crystal & system & theory & remark & ¹⁷O C_Q [MHz] \\
\hline
amorphous InGaZnO4 & O atom (bonded to 2 In, 1 Ga and 1 Zn; 3.71 Å from the defect) at interstitial H (charge +1; as a hydroxyl; nearest metals Ga at 2.3 Å, Zn at 2.5 Å, Zn at 2.5 Å, In at 2.6 Å and Zn at 2.7 Å) & LAK on r²SCAN geometries & such values missed their lab check; a learned potential made the glass; the sign means little, as η is near 1 & 2.21 \\